| Compound | System | Functional | Remark | Result |
|---|---|---|---|---|
| non-crystalline In–Ga–Zn oxide with [In]:[Ga]:[Zn] = 2:3:1 | O atom (bonded to 2 In and 1 Ga; 3.58 Å from the defect) at an O vacancy (charge +2; the missing O was bonded to 1 In and 2 Ga; nearest metals Ga at 2.3 Å, Ga at 2.4 Å, In at 2.6 Å, Zn at 2.8 Å and Ga at 3.1 Å) | LAK on r2SCAN geometries | such values missed their lab check; a learned potential made the glass; includes a lasting rearrangement of the glass | oxygen-17 quadrupolar coupling C_Q 4.55 MHz |
| non-crystalline In–Ga–Zn oxide with [In]:[Ga]:[Zn] = 3:2:1 | O atom (bonded to 2 In and 2 Ga; 3.65 Å from the defect) at an O vacancy (charge +2; the missing O was bonded to 1 In and 2 Ga; nearest metals In at 2.2 Å, Ga at 2.4 Å, Ga at 3.2 Å, In at 3.7 Å and Ga at 3.8 Å) | DFT (r2SCAN) | such values missed their lab check; a learned potential made the glass | oxygen-17 quadrupolar coupling C_Q 2.85 MHz; η_Q 0.42 |
| amorphous In2O3 (a-In2O3) | O atom (bonded to 4 In; 3.65 Å from the defect) (the lower in coupling of 2 such) at interstitial H (charge -1; as a hydroxyl; nearest metals In at 2.5 Å, In at 2.6 Å, In at 2.6 Å, In at 2.7 Å and In at 3.0 Å) | LAK on r2SCAN geometries | such values missed their lab check; a learned potential made the glass; it may ionize in a larger cell; metals trap two of the electrons, and in HSE06 such forms are almost never as stable as charge +1; includes a lasting rearrangement of the glass | oxygen-17 quadrupolar coupling C_Q -3.26 MHz |
| amorphous Ga-Zn oxide (Ga:Zn = 2:1) | O atom (bonded to 1 Ga and 2 Zn at 1.82 to 2.10 Å), defect-free, quenched sample 5 | r2SCAN with semicore states | such values missed their lab check; a learned potential made the glass; the sign means little, as η is near 1 | oxygen-17 quadrupolar coupling C_Q -4.93 MHz |
| amorphous indium-gallium oxide (1:1 In:Ga) | O atom (neighbours Ga at 1.85 Å (which has 4 O), In at 2.15 Å (5 O), In at 2.22 Å (6 O), In at 2.23 Å (5 O); 1.47 Å from the defect) at an O vacancy (charge +2; the missing O was bonded to 3 In and 1 Ga; nearest metals In at 2.0 Å, In at 2.1 Å, Ga at 2.3 Å, In at 2.5 Å and Ga at 3.3 Å) | DFT (r2SCAN) | such values missed their lab check; a learned potential made the glass | oxygen-17 quadrupolar coupling C_Q 1.54 MHz; η_Q 0.42 |
| amorphous indium-zinc oxide (5:1 In:Zn) | O atom (bonded to 3 In; 3.01 Å from the defect) at an O vacancy holding one H (charge -1; as H on metal; the missing O was bonded to 3 In; nearest metals In at 1.7 Å, In at 1.9 Å, In at 2.3 Å, Zn at 3.0 Å and In at 3.8 Å) | DFT (r2SCAN) | such values missed their lab check; a learned potential made the glass; it may ionize in a larger cell; metals trap two of the electrons, and in HSE06 such forms are almost never as stable as charge +1 | oxygen-17 quadrupolar coupling C_Q 4.03 MHz; η_Q 0.38 |
| amorphous In-Ga oxide (In:Ga = 3:1) | O atom (bonded to 2 In and 1 Ga; 3.39 Å from the defect) at interstitial H (charge -1; as a hydroxyl; nearest metals In at 2.6 Å, In at 2.6 Å, In at 3.0 Å, In at 3.0 Å and Ga at 3.2 Å) | HSE06 on r2SCAN geometries | such values missed their lab check; a learned potential made the glass; it may ionize in a larger cell; metals trap two of the electrons, and in HSE06 such forms are almost never as stable as charge +1; includes a lasting rearrangement of the glass | oxygen-17 quadrupolar coupling C_Q 5.97 MHz |
| amorphous In-Ga-Zn oxide (In:Ga:Zn = 5:1:6) | O atom (bonded to 2 In and 2 Zn; 3.93 Å from the defect) at interstitial H (charge +1; as a hydroxyl; nearest metals Zn at 2.5 Å, Zn at 2.5 Å, Zn at 2.5 Å, Zn at 2.6 Å and Zn at 2.8 Å) | HSE06 on r2SCAN geometries | such values missed their lab check; a learned potential made the glass; includes a lasting rearrangement of the glass | oxygen-17 quadrupolar coupling C_Q 4.28 MHz |